Simulation summary

[r²SCAN+U] orthorhombic VOCl2 in Ama2, no. 40: spin polarisation of a current along its best direction = 0.0 %, largest altermagnetic splitting = 0.00 eV, mean altermagnetic splitting = 0.000 eV, lead of the best altermagnetic order over the best other = -0.1 meV per magnetic atom